DFT results

[rev-vdW-DF2] tetragonal CaLa2Zn intermetallic (space group P4/mmm, no. 123), neutral zinc vacancy (V_{Zn}), pure-element reservoirs, 32-atom supercell (remark: doubtful: it includes the strain energy of another functional's geometry): formation energy = 1.64 eV